crystal & space group & system & functional & remark & result \\
\hline
gas-phase oxidative addition of NH3 to Ru(CH2CHCH2)2 to form RuH(CH2CHCH2)2(NH2) & - & - & PW6B95-D3(BJ)//ωB97X-D3(BJ) & the same calculation in ωB97M-V missed its lab check on activation energies & enthalpy of the singlet transition state relative to the separated reactants at 298 K 22.3 kJ mol⁻¹ \\
amorphous ternary oxide containing gallium and zinc in a mole ratio of 5 to 1 & - & Ga atom (bonded to 5 O at 1.88 to 2.07 Å), defect-free, quenched sample 7 & HSE06 on r2SCAN geometries & such values missed their lab check; a learned potential made the glass; the sign means little, as η is near 1 & nuclear quadrupole coupling constant C_Q of ⁷¹Ga -23.3 MHz \\
clean rutile SnO2(110) & - & ordered monolayer of the thiol C6HF5S (R-SH → RS* + H*, R = pentafluorophenyl, H* on a surface anion), 2.33 molecules per nm², 1 per cell & r2SCAN+rVV10 on rev-vdW-DF2 geometries & this kind of calculation missed its lab check; sensitive to the slab's thickness; such changes were mostly too negative & coating-induced vacuum level shift without band bending -0.31 eV \\
monoclinic ZrO2 & P2_1/c, #14 & (Al_{Zr} + Si_{Zr}) complex, charge 0, spin 1/2, about C1 symmetry, nucleus: O with 4 Zr at 2.14 to 2.36 Å, 2.51 Å from the atom with the most spin & r2SCAN on HSE06 geometries & a lower, rearranged state exists; in a test radical the isotropic part was over 25% off the all-electron value & a_iso(¹⁷O) -15.1 MHz; electron–nuclear dipolar coupling constant T for ¹⁷O (A∥ = A_iso + 2T) -7.43 MHz \\
InGaZnO4 quenched into the amorphous state at 3 K ps⁻¹ & - & O atom (bonded to 1 In and 3 Zn; 2.57 Å from the defect) at an O vacancy (charge +2; the missing O was bonded to 2 In, 1 Ga and 1 Zn; nearest metals Zn at 2.3 Å, Ga at 2.3 Å, In at 2.4 Å, In at 2.4 Å and Zn at 3.7 Å) & DFT (r2SCAN) & such values missed their lab check; a learned potential made the glass & ¹⁷O quadrupole coupling constant (C_Q) 3.52 MHz; EFG asymmetry parameter η 0.31 \\
amorphous ternary oxide containing indium and zinc in a mole ratio of 1 to 1 & - & O atom (neighbours Zn at 1.96 Å (which has 4 O), In at 2.11 Å (5 O), In at 2.17 Å (4 O), In at 2.37 Å (6 O); 2.52 Å from the defect) at an O vacancy (charge +2; the missing O was bonded to 4 In; nearest metals In at 2.2 Å, In at 2.3 Å, In at 2.4 Å, In at 2.8 Å and Zn at 3.2 Å) & HSE06 on r2SCAN geometries & such values missed their lab check; a learned potential made the glass & ¹⁷O quadrupole coupling constant (C_Q) -3.02 MHz; EFG asymmetry parameter η 0.61 \\
bare TiN(100) surface & - & surface N atom (bonded to 5 Ti, and to Si of the adsorbate; level with the adsorbate-free surface's top heavy atom) beside the adsorbed product of the step SiH3* → SiH2* + H* (earlier: SiH3(NiPr2) dissociates at its bond to NiPr2), coverage 0.86 per nm² & PBEsol ΔSCF on r2SCAN+rVV10 geometries & its lab check passed, but had no case like this; the product may have lower forms & N 1s BE (vs. E_F, one-point calibration to experiment) 397.69 eV; E_B(N 1s) − E_B(substrate N 1s) 0.25 eV \\
Ga2O3 with an amorphous structure & - & O atom (bonded to 3 Ga; 3.56 Å from the defect) at interstitial H (charge -1; as H on metal; nearest metals Ga at 1.6 Å, Ga at 2.5 Å, Ga at 3.0 Å, Ga at 3.2 Å and Ga at 3.3 Å) & HSE06 on r2SCAN geometries & such values missed their lab check; a learned potential made the glass; usually not the lowest form at this charge; includes a lasting rearrangement of the glass & ¹⁷O quadrupole coupling constant (C_Q) 5.61 MHz \\
surface dissociation step CH3C(CH2)OH* + * → CH3C(CH)OH* + H* on Al/Ru-terminated RuAl(110) & - & - & r2SCAN+rVV10//rev-vdW-DF2 & the same calculation in rev-vdW-DF2 missed its lab check; the slab's lower magnetic state isn't used & transition-state energy relative to the adsorbed reactant 0.14 eV; E_TS − E(gas-phase reactant) -1.44 eV \\
ordered Hf0.5Zr0.5O2 & P-1, #2 & Rh_{Hf} defect, an ordered alloy, with the pure elements as reservoirs & rev-vdW-DF2 with HSE06 band edges & not checked against measurements & defect formation enthalpy with the Fermi energy at midgap 9.26 eV; stable charge state q at midgap E_F -1 e \\
bare Ru(0001) & - & one impact of a neutral 35 eV Ar atom, incident along the normal, aimed at a point 0.1 Å from the middle of the widest gap between the top atoms, on a line that passes 1.46 Å from Ru at the top and 1.58 Å from Ru at the top, slab at 0 K, depths below the host's highest atom, negative above it & r2SCAN molecular dynamics & one trajectory, not a mean & potential energy gain after 614.5 fs 8.89 eV \\
single Rh interstitial in amorphous SiOₓ, x = 1.5 & - & mean over cells' lowest sites & PBEsol on r2SCAN geometries & not checked against measurements; the glass is a bond-switching model; charge or spin leaves the guest in some cells; inside a band & transition level ε(+3/+2) measured from the VBM -1.58 eV; transition level ε(+2/+1) measured from the VBM -0.67 eV \\
β-Si3N4(0001) with 6.0 NH2 and 6.0 NH per nm² & - & band of the symmetric C-H stretch of CH3 bonded to C (2 modes per cell) at the reacting site after the step Ru(dmbd)(CO)3 → Ru(dmbd)(CO)2* + CO (dmbd = 2,3-dimethylbutadiene), 1.5 nm² cell & r2SCAN+rVV10 & such values missed their lab check in r2SCAN+rVV10; the product may have lower forms & harmonic vibrational frequency (intensity-weighted average) 3004 cm-1; anharmonic vibrational frequency in the Morse approximation 2875 cm-1; harmonic wavenumber ν̃ of the deuterated analogue (D instead of H) 2163 cm-1 \\
BAs & F-43m, #216 & under a constant hydrostatic pressure of 8 GPa, in shear on (111) along [11-2], other stresses relaxed, stress and strain counted from the hydrostatic state & DFT (r2SCAN) & - & enthalpy per atom relative to the unsheared state at a shear strain of 1.4% 1.0 meV per atom; enthalpy per atom relative to the unsheared state at a shear strain of 3.5% 6.3 meV per atom; enthalpy per atom relative to the unsheared state at a shear strain of 7% 24.5 meV per atom; enthalpy per atom relative to the unsheared state at a shear strain of 10.5% 53.4 meV per atom; enthalpy per atom relative to the unsheared state at a shear strain of 14% 91.2 meV per atom; enthalpy per atom relative to the unsheared state at a shear strain of 17.5% 135.6 meV per atom \\
α-Al2O3 & R-3c & Ga on Al's site next to interstitial H, charge 0, spin 1/2, about C3 symmetry, nucleus: Ga with 1 H at 1.86 Å and 6 O at 1.93 to 2.05 Å, part of the defect, 1.86 Å from the atom with the most spin & DD-PBE0 on HSE06 geometries & this charge is never the stable one & e²qQ/h for ⁶⁹Ga 1.16 MHz; net unpaired spin inside the atomic Voronoi polyhedron 0.004 electrons \\
outdiffusion of sulfur at the NbSi2(10-12) surface with Si termination & - & 1.0 S atoms/nm², from its most stable site up to 2.15 Å deep to that on the surface & BEEF-vdW + harmonic transition-state theory on rescaled rev-vdW-DF2 geometries and vibrations & not checked against measurements; a host atom moved far off its site; metastable, as a structure with a displaced host atom lies over 1 eV lower; a lower route may have been missed; rough, as the saddle is mainly a motion of other atoms; the saddle leads to a state with a displaced host atom & log₁₀(k/s⁻¹) at 200 °C 11.0; log₁₀(k/s⁻¹) at 300 °C 11.3; log₁₀(k/s⁻¹) at 400 °C 11.5 \\
amorphous Ga-Zn oxide (Ga:Zn = 1:2) & - & O atom (bonded to 1 Ga and 3 Zn at 1.84 to 2.34 Å), defect-free, quenched sample 4 & HSE06 on r2SCAN geometries & such values missed their lab check; a learned potential made the glass & ¹⁷O quadrupole coupling constant (C_Q) -2.88 MHz \\
InGaZnO4 (R3m) with B on 25% of the Zn sites (3.1×10²¹ cm⁻³) & - & crystal with Ga and Zn in separate layers, periodic array of neutral dopants, at the undoped r2SCAN lattice, site symmetry m, no spin-orbit coupling & TASK on r2SCAN geometries & not checked against measurements; the host is distorted throughout the cell; another form is close in energy, and other methods may prefer it & band velocity at E_F normalised to the undoped value after correction for band folding by the dopant array 0.96; unfolded-band spectral weight at k_F 86 %; fraction of the band's weight on boron at the Fermi surface 0.6 %; wavefunction weight of the undoped band on the replaced atom at k_F 1.9 % \\
one Br atom on free-standing graphene with a divacancy whose 4 rim atoms are replaced by N and O in turn & - & - & r2SCAN+rVV10 & r2SCAN+rVV10 missed the one such barrier measured; bonds of the sheet break open & transition-state energy for permeation relative to the free atom 2.10 eV; energy relative to ½ Br2 at the transition state for passing through 3.26 eV; energy relative to an adatom on the pristine sheet, at the transition state for passing through 2.84 eV \\
3/4-ML Cl-covered GaN(0001) (ML = one Cl per top Ga) & - & reaction Ga(Me2amd)* + Cl* + H(Me2amd)(g) → Ga(Me2amd)2* + HCl(g) (Me2amd = N,N'-dimethylacetamidinate) at a top Ga atom (originally bonded to 3 N and 2 Cl), 1.05 nm² cell & ωB97M-V//r2SCAN+rVV10 & not checked against measurements; a state may be metastable; the polar slab has an unscreened field & reaction energy of the ligand's uptake 3.07 eV \\
bare Rh(111) substrate & - & ordered monolayer of the sulfonic acid C4H10O3S (R-SO3H → RSO3* + ½ H2, R = butyl), 4.6 molecules per nm², 2 per cell & r2SCAN+rVV10 on rev-vdW-DF2 geometries & not checked against measurements & energy of reaction per attached molecule starting from the unfunctionalised substrate and the gas (negative if downhill) -1.72 eV; substrate work function before coating 5.25 eV \\
tetragonal P4mm KNbO3(001) slab between two Ir-terminated IrAl(001) contacts held at the same potential & - & 16 cation planes thick, ending in NbO2 below and KO above, CsCl-type IrAl strained to fit the film, abrupt single-domain model, polarized toward the top interface, reached by spontaneous reversal from the opposite polarity, planes counted from the interface that the polarization points away from & r2SCAN+rVV10 & not checked against measurements; the electrode is strained by up to 6.1% & local density of states at the Fermi energy in cation plane 13 0.044 per eV per cation; local density of states at the Fermi energy in cation plane 14 0.0028 per eV per cation; local density of states at the Fermi energy in cation plane 15 0.38 per eV per cation; local density of states at the Fermi energy in cation plane 16 0.15 per eV per cation \\
amorphous-phase Si4O5N2 & - & reaction Si-N + HCl → Si-Cl + H-N of one molecule with one Si-N bond, at one 1.73 Å bond picked as typical, with the attacked Si bonded to 2 O and 2 N, and the leaving N to 3 Si at angles of 123° and 125° to the bond, with the molecule beside it, before it reacts & r2SCAN+rVV10 & a learned potential made the glass & net Bader charge of the silicon atom under attack 3.19 e; atoms-in-molecules (AIM) net charge of the leaving nitrogen -2.32 e; Bader charge of the molecule-derived Cl -0.39 e; net Bader charge on the transferring H 0.38 e \\
vacancy-compensated, anion-doped Pca2₁ Hf0.5Zr0.5O2 with N on 3.12% of anion sites and 1.56% of O sites empty & - & (001) film at 0% biaxial strain, one quasi-random Hf16Zr16O61N2 cell, uniform polarization reversal through the tetragonal structure & HSE06 on r2SCAN+rVV10 geometries & not checked against measurements; the tetragonal structure is distorted & ferroelectric switching barrier 50.9 meV per formula unit \\